Calculated properties

r2SCAN+rVV10 run on bare (110) face of NiAl, reaction Ru(tmm)(CO)3 → Ru(CO)3* + tmm* (Ru(tmm)(CO)3 = tricarbonyl(trimethylenemethane)ruthenium), 0.92 nm² supercell (remark: the saddle covers only part of the step; the saddle may be that of another motion) finished: Bader charge of the reacting Ni atom at the transition state = -1.36 e, Bader charge of the reacting Al atom at the transition state = 1.61 e, Bader charge of the reacting Ru atom at the transition state = -0.27 e